Crystal & Space group & System & Functional & V/N [A^3/atom] \\
\hline
Sn2HfS6 & C2/m & under an applied pressure of 3 GPa & PBE+D3(BJ) & 20.8 \\
Sn2Co2CuAg3 & Amm2 & +3% strain applied along the [100] axis & PBEsol & 15.8 \\
magnesium tin nitride & P3m1 & - & RPBE & 15.2 \\
PbZrBa2O6 & Fm-3m & - & optB88-vdW & 15.7 \\
FeSbO4 & F222 & +2.4% biaxial strain in the (100) plane & r2SCAN & 12.8 \\
ordered Sn0.5Ge0.5O2 & P2_1/c & (100) plane strained biaxially by -1.5% & PBE & 10.9 \\
Sn8HgAu & C222 & - & AM05 & 25.9 \\
ordered InSe0.75S0.25 & P3m1 & (0001) plane strained biaxially by +1.5% & PBE+D3(BJ) & 29.0 \\